Simulation summary

crystal	symmetry	system	method	electron band mass [m_e]
strontium zirconium titanium oxide (Sr2ZrTiO6)	P4mm	pressurized to 2 GPa	PW91+U	0.65